Calculated properties

InGaZnO4 with an amorphous structure, In atom (bonded to 6 O; 3.10 Å from the defect) at interstitial H (charge +1; as a hydroxyl; nearest metals Ga at 2.4 Å, Zn at 2.5 Å, In at 2.7 Å, Ga at 2.8 Å and In at 3.1 Å) by r²SCAN (remark: not checked against measurements; a learned potential made the glass; without the cell's charged background, about 0.2 eV higher per unit of positive charge; with the core hole its sign may differ) => initial-state In 1s binding-energy shift (relative to its element's mean in the defect-free film) -0.37 eV, initial-state In 1s binding-energy shift (relative to the same atom without the defect) 0.13 eV